DFT results

With DFT-r2SCAN, we obtain for tetragonal CoPd (No. 123) a density of 10.46 g/cm³, an energy above competing phases of 78 meV/atom, a cohesive energy of 4.35 eV/atom and a states at Fermi level of 0.71 per eV per atom.
With r2SCAN+U, we obtain for tetragonal NaFeO$_2$ (No. 92) a density of 3.31 g/cm³ and an energy above competing phases of 10 meV/atom. Measurements on NaFeO2 (phase not stated) find a density of 4.05 g/cm³.